DFT results

Mg$_2$Hf$_3$Cu (space group P4/mmm, no. 123)
functional: hybrid DFT (HSE06)
calculated band-gap energy: 0.00 eV

HfSnO$_4$ (space group Cmmm, no. 65), under biaxial strain of -3% in the (001) plane
functional: DFT (PBEsol)
remark: without LO-TO splitting
highest Γ-point phonon frequency: 815 1/cm

purple plague (AuAl$_2$)
functional: vdW-DF
formation enthalpy: -0.42 eV per atom
experiment: formation enthalpy = -30.2 kcal/mol (298 K)

Cu$_3$AsTe$_2$Se$_2$ (space group C2, no. 5)
functional: DFT (PBEsol)
Debye temperature from elastic wave velocities: 218.4 K

wurtzite-kesterite Ag$_2$ZnSiS$_4$, uniaxial strain ε = -1% along [001]
functional: DFT (LDA)
E$_{strain}$: 0.336 meV/atom
applied uniaxial stress (σ > 0 for tension): -0.540 GPa

CsKS (space group P4$_2$/mmc, no. 131)
functional: hybrid DFT (HSE06)
lowest q = 0 optical phonon frequency ν$_{opt}$ (minus sign if imaginary): 40.54 1/cm

CuAgCd$_2$Ga$_2$Se$_6$ (space group P1, no. 1)
functional: PET-MAD-S 1.6 (machine-learned potential)
formation enthalpy: -0.60 eV per atom

K2LiBi (space group Cmcm)
functional: SCAN
orientationally averaged effective hole mass (harmonic average): 1.423 m_e

LaFe$_2$Al (space group R$\bar{3}$m, no. 166)
functional: hybrid DFT (HSE06)
DOS within ~0.2 eV of E$_F$: 0.591 states/eV per atom
spin polarisation of the electronic states near the Fermi level: -6.81 %
max. atomic spin moment m$_s$: 2.928 μ_B

Sr2IrZn (space group Amm2)
functional: vdW-DF2
formation enthalpy: -0.56 eV per atom

NiAs-type SnCu, applied [0001]–[11$\bar{2}$0] shear of +4.5%
functional: optB88-vdW
DOS within ~0.2 eV of E$_F$: 0.362 states/eV per atom
Fermi velocity averaged over the Fermi surface: 11.21 10⁵ m/s
E$_{strain}$: 4.059 meV/atom
τ$_{shear}$: 1.577 GPa

Ti3IrAgIn3 (space group P-6)
functional: DFT (PBEsol)
remark: doubtful: the average over energy may be far from the value at the Fermi level itself, and can even change the other way
DOS within ~0.2 eV of E$_F$: 0.814 states/eV per atom

Y$_3$PdAg$_2$ (space group P4/mmm, no. 123)
functional: DFT (PBEsol)
lowest q = 0 optical phonon frequency ν$_{opt}$ (minus sign if imaginary): 59.79 1/cm

PdGeSe$_4$ (space group P2/m, no. 10)
functional: DFT (r2SCAN)
DOS within ~0.2 eV of E$_F$: 0.119 states/eV per atom

ordered PbZr$_{0.5}$Hf$_{0.5}$O$_3$ (space group R3m, no. 160)
functional: DFT (PBEsol)
orientationally averaged effective hole mass (harmonic average): 0.872 m_e
G$_H$: 58.79 GPa
modulus of elasticity (Hill average): 154.0 GPa
C$_{11}$: 242.2 GPa
C$_{12}$: 105.5 GPa

Mg2AgInSe4 (space group I-42m), +1.5% biaxial strain in the (100) plane, other dimensions held
functional: DFT (r2SCAN)
lowest q = 0 optical phonon frequency ν$_{opt}$ (minus sign if imaginary): 49.07 1/cm
⟨ε$_∞$⟩: 5.593
long-wavelength refractive index n$_∞$ averaged over polarisation directions: 2.365